DFT results

gratonite (Pb9As4S15); r²SCAN with spin–orbit coupling; r2SCAN-calculated gap including spin-orbit effects: 1.54 eV [measured: band gap 1.6 eV (gratonite)]
Ag5IF4 (C2/m); r²SCAN with spin–orbit coupling; r2SCAN-calculated gap including spin-orbit effects: 0.40 eV
Y2SnI2 (R-3m); r²SCAN with spin–orbit coupling; r2SCAN-calculated gap including spin-orbit effects: 0.00 eV
RbVCl6 (C2/m); r²SCAN with spin–orbit coupling; r2SCAN-calculated gap including spin-orbit effects: 0.93 eV
CaMgSnCl6 (P-31c); r²SCAN with spin–orbit coupling; r2SCAN-calculated gap including spin-orbit effects: 3.68 eV
MgBe2S3 (Cc); r²SCAN with spin–orbit coupling; r2SCAN-calculated gap including spin-orbit effects: 3.59 eV
FrLiSnF6 (P312); r²SCAN with spin–orbit coupling; r2SCAN-calculated gap including spin-orbit effects: 5.89 eV
C11H15N5O2 (P-1); r²SCAN with spin–orbit coupling; r2SCAN-calculated gap including spin-orbit effects: 3.60 eV
CsVH2Br8 (P-1); r²SCAN with spin–orbit coupling; r2SCAN-calculated gap including spin-orbit effects: 0.54 eV
Cs(H3PO4)(H2PO4) (P21/c); r²SCAN with spin–orbit coupling; r2SCAN-calculated gap including spin-orbit effects: 6.32 eV
Cs2PtPo2 (Immm); r²SCAN with spin–orbit coupling; r2SCAN-calculated gap including spin-orbit effects: 0.51 eV
CaPt3O6 (Cmmm); r²SCAN with spin–orbit coupling; r2SCAN-calculated gap including spin-orbit effects: 0.26 eV